Computed values

With ωB97M-V/SMD//B3LYP-D4, we obtain for the second transition state in the aqueous cleavage of the Hf-O bond of Hf(OH)3-OY(OH)2(H2O) (a cluster model of doped or mixed HfO2) by HCl (3 further explicit waters, etchant at 1 mol/L, its parts already together, a path on which the metal first binds the new group; at this point: Hf-O breaks) a WBI of the Hf–O bond to the leaving group of 0.07.